First-principles data

- NPdV2 [No. 160]: BLYP ΔEf -0.67 eV per atom
- BaGa2LaO6 [No. 225]: DFT-LDA ΔEf -2.60 eV per atom
- AlInN6Sc4 [No. 38]: PET-OMat-S (machine-learned potential) ΔEf -1.39 eV per atom
- N6Sc5Y [No. 164]: DFT (PBEsol) ΔEf -2.04 eV per atom
- BaSrTiSe4 [P21/m]: AM05 (remark: doubtful: it includes the strain energy of another functional's geometry) ΔEf -1.63 eV per atom
- LiTe2V [No. 194]: LAK ΔEf -0.46 eV per atom
- AuSe4W [No. 10]: DFT-LDA (remark: doubtful: it includes the strain energy of another functional's geometry) ΔEf -0.09 eV per atom
- CuBSSe [I212121]: DFT (r2SCAN) ΔEf -0.32 eV per atom
- Sn2C3 [I-4m2]: revTPSS (remark: doubtful: it includes the strain energy of another functional's geometry) ΔEf 1.11 eV per atom
- ScAu2Si2 [I4/mmm]: DFT (r2SCAN) ΔEf -0.41 eV per atom
- KLaO6Sn2 [No. 12]: DFT-LDA (remark: doubtful: it includes the strain energy of another functional's geometry) ΔEf -2.33 eV per atom
- BiSc4Te4 [No. 12]: OFR2 (remark: doubtful: it includes the strain energy of another functional's geometry) ΔEf -1.22 eV per atom
- TiNb4 [R-3m]: MACE-MPA-0 (machine-learned potential) ΔEf 0.01 eV per atom
- Sc2PSb [P4/mmm]: TM ΔEf -1.13 eV per atom
- GaInO4Zn [No. 160]: DFT-LDA (remark: doubtful: it includes the strain energy of another functional's geometry) ΔEf -1.99 eV per atom
- AuClI2Rb4 [No. 10]: DFT (PBEsol) ΔEf -1.32 eV per atom